crystal	symmetry	system	functional	result
tetragonal TiTaO4	No. 109	-	OFR2	density of states within about 0.4 eV of the Fermi level 0.316 states/eV per atom; spin polarisation near the Fermi level 67.81 %; largest spin moment on one atom 0.759 μB
Sc2Y	I4/mmm	-	DFT (PBEsol)	density of states within about 0.2 eV of the Fermi level 1.724 states/eV per atom; mean Fermi velocity 2.488 10⁵ m/s; shear modulus (Hill average) 24.34 GPa; Young's modulus (Hill average) 62.69 GPa; elastic constant C11 91.49 GPa; elastic constant C12 13.64 GPa
CaO2	C2/c	-	DFT (PBEsol)	mean lattice thermal conductivity at 300 K 9.989 W/(m K); mean lattice thermal conductivity at 300 K with a single isotope of each element 10.10 W/(m K)
AgBi3S6	P-1	-	DFT-LDA	volume 23.3 Å³/atom
monoclinic CdHg2In3Sb3Se3	No. 8	-	DFT (PBEsol)	volume 31.7 Å³/atom
tetragonal MoNi6Zn	No. 123	-	MACE-MPA-0 (machine-learned potential)	energy of formation -0.14 eV/atom
tetragonal Ti2Sn	No. 139	strained +3.6% in shear between [001] and [100]	rev-vdW-DF2	density of states within about 0.2 eV of the Fermi level 1.178 states/eV per atom; mean Fermi velocity 1.933 10⁵ m/s; energy relative to the unstrained cell 6.402 meV/atom; shear stress 3.011 GPa
tetragonal TlBiF4	No. 123	-	HSE06 hybrid DFT	energy of formation -2.24 eV/atom